- rutile (titanium(IV) oxide), palladium replacing titanium, charge -2, spin 1, about D2h symmetry, nucleus: Ti with 6 O at 1.86 to 2.00 Å, 3.57 Å from the atom with the most spin, mean of 4 alike: r2SCAN on HSE06 geometries (remark: hardly checked against measurements for such a metal; the orbital term is left out, and may be large; in a test radical the isotropic part was over 25% off the all-electron value) dipolar hyperfine constant T for ⁴⁷Ti (A∥ = a_iso + 2T) 0.37 MHz
- HfZrO4 (hafnium zirconate) in Pc, monoclinic, pair made of titanium replacing hafnium and scandium replacing hafnium, polar orthorhombic phase, Hf and Zr in alternate (001) planes, charge 0, spin 1/2, about C1 symmetry, nucleus: Ti with 7 O at 1.86 to 2.34 Å, part of the defect, 2.16 Å from the atom with the most spin: DD-PBE0 on HSE06 geometries (remark: transition-metal guests' couplings missed their lab check; a lower, rearranged state exists; the orbital term is left out, and may be large) dipolar hyperfine constant T for ⁴⁷Ti (A∥ = a_iso + 2T) -0.23 MHz
- tetragonal strontium titanium trioxide, tungsten replacing titanium, charge +1, spin 1/2, about C1 symmetry, nucleus: Ti with 6 O at 1.89 to 2.00 Å, 3.92 Å from the atom with the most spin: HSE06 (remark: hardly checked against measurements for such a metal; some of the distortion may be the host's own; the orbital term is left out, and may be large) dipolar hyperfine constant T for ⁴⁷Ti (A∥ = a_iso + 2T) 1.25 MHz
- elemental silicon-I, titanium in an interstitial position, charge 0, spin 1, about C3v symmetry, nucleus: Ti with 10 Si at 2.43 to 2.78 Å, part of the defect and with the most spin: DD-PBE0 on HSE06 geometries (remark: transition-metal guests' couplings missed their lab check; the ground state is unsure; the orbital term is left out, and may be large) dipolar hyperfine constant T for ⁴⁷Ti (A∥ = a_iso + 2T) 2.03 MHz